Crystal; Space group; Case; Method; Remark; Result
cubic yttrium sesquioxide; Ia3̄; diffusion of Y-site Si via Y vacancies, path: the lowest for long-range travel, charge -2; hybrid DFT (HSE06); not checked against measurements; activation energy for migration 2.84 eV
monoclinic HfO2; P21/c; F migration by the vacancy mechanism, path: the lowest for long-range travel within one plane, on O's site, paired with a vacancy of O, charge +3; hybrid DFT (HSE06); "the pair may not be bound; not checked against measurements"; activation energy for migration 1.50 eV
molybdenum hemicarbide; Pbcn; Ni diffusion via vacancies, substituting for Mo, with an Mo vacancy partner, cell setting a < c < b; DFT (r2SCAN); "not checked against measurements; a lower path may be missing; activation energies built on it missed their lab check"; "activation energy for migration in the [001] direction 2.82 eV; upper bound on the migration barrier within the (010) plane 2.84 eV; upper bound on the 3D migration barrier 2.92 eV; highest saddle-point energy for solute jumps, relative to the most stable solute–vacancy pair 1.68 eV"
Cu adatom on Al-terminated θ-CuAl2(211); -; unreconstructed surface, lowest-energy termination; DFT (PBEsol); "the same calculation in r2SCAN missed its lab check on pure metals' adatoms; a lower path may exist; this ideal face wouldn't be stable in equilibrium"; "migration energy barrier in the [1̄11] direction 0.99 eV; hopping barrier across [1̄11] 1.28 eV"